{"compound": "tetragonal indium gallium aluminum nitride (InGaAl2N4)", "space_group": "No. 115", "system": "temperature: 300", "method": "hybrid DFT (HSE06)", "maximum directional lattice thermal conductivity κ_lat at T = 300 K (BTE with HSE06 force constants) [W/m-K]": 119.97, "average isotopically pure lattice thermal conductivity at 300 K (BTE, HSE06) [W/m-K]": 99.54, "fractional four-phonon scattering rate Γ4/Γ_tot of heat-carrying phonons at 300 K from the HSE06 Boltzmann transport equation (BTE) [%]": 3.0, "mean free path above which phonons carry half of the heat at 300 K (Boltzmann transport, HSE06) [nm]": 174.1, "phonon thermal conductivity along a at 300 K from the BTE with HSE06 force constants [W/m-K]": 119.97, "κ_lat along the b axis at 300 K from the phonon Boltzmann equation in HSE06 [W/m-K]": 119.97}